Calculated properties

Zn2Sb(BO3)3 (C2/c) / r2SCAN+rVV10 / density ρ: 5.05 g cm⁻³ / signed distance to the hull of all other phases (positive above): 39 meV per atom / cohesive energy: 5.47 eV per atom
Sr3LaAs2Te (C2) / r2SCAN / density ρ: 5.10 g cm⁻³ / signed distance to the hull of all other phases (positive above): 82 meV per atom / cohesive energy: 3.99 eV per atom
NiRe2O8 (P-3m1) / r2SCAN+U / density ρ: 5.29 g cm⁻³ / signed distance to the hull of all other phases (positive above): -117 meV per atom
Hf2Zn2N (P-3m1) / r2SCAN / density ρ: 10.76 g cm⁻³ / cohesive energy: 4.93 eV per atom / density of states at the Fermi level: 0.233 per eV per atom
AlHf6Ge16AsO48 (P1), spin-paired calculation / r2SCAN / density ρ: 5.33 g cm⁻³ / cohesive energy: 5.61 eV per atom
MgIn2Sb2Te (Cmc21) / r2SCAN+rVV10 / density ρ: 5.02 g cm⁻³ / signed distance to the hull of all other phases (positive above): 74 meV per atom / cohesive energy: 2.94 eV per atom
MnFeCoSb (P21/m) / r2SCAN / density ρ: 8.17 g cm⁻³ / signed distance to the hull of all other phases (positive above): 243 meV per atom / cohesive energy: 3.78 eV per atom / density of states at the Fermi level: 0.54 per eV per atom
Rb17Na6InAl8F48 (Immm) / r2SCAN / density ρ: 3.93 g cm⁻³ / signed distance to the hull of all other phases (positive above): 19 meV per atom / cohesive energy: 4.56 eV per atom
Ti2Sn (P63/mmc) / r2SCAN / density ρ: 6.52 g cm⁻³ / signed distance to the hull of all other phases (positive above): 13 meV per atom / cohesive energy: 4.58 eV per atom / density of states at the Fermi level: 0.26 per eV per atom
Li2ZnMo2O8 (R3) / r2SCAN / density ρ: 3.38 g cm⁻³ / signed distance to the hull of all other phases (positive above): 42 meV per atom / cohesive energy: 5.10 eV per atom
TlTi2OTe2 (P4/mmm) / r2SCAN / density ρ: 6.71 g cm⁻³ / signed distance to the hull of all other phases (positive above): -11 meV per atom / cohesive energy: 4.54 eV per atom / density of states at the Fermi level: 0.18 per eV per atom
Sr3AlN3 (P63/m) / r2SCAN+rVV10 / density ρ: 4.15 g cm⁻³ / signed distance to the hull of all other phases (positive above): 52 meV per atom / cohesive energy: 4.45 eV per atom
Ti5CN4 (R-3m) / r2SCAN / density ρ: 5.31 g cm⁻³ / signed distance to the hull of all other phases (positive above): 11 meV per atom / cohesive energy: 6.78 eV per atom / density of states at the Fermi level: 0.39 per eV per atom
CeOsSi (P4/nmm) / r2SCAN / density ρ: 9.71 g cm⁻³ / signed distance to the hull of all other phases (positive above): 19 meV per atom / cohesive energy: 6.29 eV per atom / density of states at the Fermi level: 0.94 per eV per atom
Zn2OH(OH) (Cmc21) / r2SCAN / density ρ: 4.29 g cm⁻³ / signed distance to the hull of all other phases (positive above): 67 meV per atom / cohesive energy: 3.24 eV per atom
SiC (Pnnm) / r2SCAN / density ρ: 3.19 g cm⁻³ / signed distance to the hull of all other phases (positive above): 41 meV per atom / cohesive energy: 6.40 eV per atom; vs measured: SiC (carborundum): density = 3.17 g/cm³; SiC (β (cubic), F-43m): cohesive energy = 6.34 eV per atom